Simulation summary

Calculations on CdBe2HgS4 [I-42m, No. 121] with r²SCAN yield a formation energy from the elements of -0.77 eV atom⁻¹.
With SCAN, we obtain for MgLaNi2Sb2 [P-3m1, No. 164] a volume per atom of 19.8 A^3/atom.
Calculations on Mn3Fe3Pt2Ni4 [P2/m, No. 10] with OFR2 yield a magnetic moment per atom of 1.87 μ_B/atom.
Calculations on MgHg2S2Se [I4mm, No. 107] with LDA (remark: doubtful: it includes the strain energy of another functional's geometry) yield a formation energy from the elements of -0.56 eV atom⁻¹.
With r²SCAN, we obtain for LaCu5 [F-43m, No. 216] a density of electronic states g(E) within roughly 0.2 eV on either side of the Fermi level of 0.481 states/eV per atom, a shear modulus (VRH average) of 26.77 GPa, an E_VRH of 74.13 GPa, a C11 of 147.4 GPa, a C12 of 86.82 GPa and a C44 of 24.66 GPa.
Calculations on Fe2In [P-3m1, No. 164] with PET-OMat-S (machine-learned potential) yield a formation energy from the elements of 0.20 eV atom⁻¹.
Calculations on Ba2Ag2ZnO2Te2 [I4/mmm, No. 139] with HSE yield a formation energy from the elements of -1.42 eV atom⁻¹.
With AM05, we obtain for CoAu2Cu3Sn6 [P3m1, No. 156] (remark: doubtful: it includes the strain energy of another functional's geometry) a formation energy from the elements of -0.02 eV atom⁻¹.
Calculations on HfRuRhIn [P-43m, No. 215] with PET-OMAD-S (machine-learned potential) yield a formation energy from the elements of -0.65 eV atom⁻¹.
With HSE12, we obtain for strontium aluminum niobate (Sr2AlNbO6) [P4/mmm, No. 123] (under uniaxial strain of +1% in the [001] direction) a computed min. direct gap of 2.970 eV.
With r2SCAN-L, we obtain for PdB [I4_1/amd, No. 141] (remark: doubtful: it includes the strain energy of another functional's geometry) a formation energy from the elements of 0.07 eV atom⁻¹.
Calculations on Ta7Ni [Im-3m, No. 229] ((110)-plane biaxial strain: +2.25%) with HSE yield a density of electronic states g(E) within roughly 0.2 eV on either side of the Fermi level of 0.856 states/eV per atom, a strain-induced change in total energy of 9.761 meV per atom and a ⟨σ∥⟩ (tension positive) of 3.890 GPa.